Simulation summary

Within hybrid DFT (HSE06), a La dopant on a Mo site (La_Mo) in alpha-molybdenum(IV) telluride is found to have a distance from the La atom to its nearest neighbour, Te (charge -3) of 2.99 Å and a displacement of the La atom from the lattice site (charge -3) of 0.02 Å.